Computed values

MnPd5 (P-62m) by LDA (VWN) (remark: not the ground state) => D(E) averaged from about 0.2 eV below to about 0.2 eV above EF 1.371 states/eV per atom, spin polarization ratio near the Fermi energy 25.20 %, maximum spin magnetic moment on a single atom 3.782 μB
BaNiSn₂ (R3̄m) by DFT-r2SCAN => D(E) averaged from about 0.2 eV below to about 0.2 eV above EF 0.416 states/eV per atom, average band velocity magnitude at EF 5.867 10⁵ m/s, orientationally averaged unscreened plasma frequency 3.989 eV, basal-plane Drude plasma energy ħω_p 4.479 eV, intraband plasma frequency ωp (E ∥ c) 2.761 eV, directionally averaged resistivity–mean free path product 20.36 10⁻¹⁶ Ω m²
CdRh₂ (Fd3̄m) by DFT-r2SCAN => D(E) averaged from about 0.2 eV below to about 0.2 eV above EF 1.060 states/eV per atom
Zr₃NiIn₂ (P3̄m1) by DFT-PBEsol => D(E) averaged from about 0.2 eV below to about 0.2 eV above EF 1.092 states/eV per atom, spin polarization ratio near the Fermi energy -7.67 %, maximum spin magnetic moment on a single atom 0.105 μB